Calculated properties

r2SCAN meta-GGA run on Al2BAs3 [No. 156], V(Al)^{0} (site 1 of 2), 24-atom cell, chemical potentials of the pure elements (remark: doubtful: it includes the strain energy of another functional's geometry) finished: energy of formation = 3.25 eV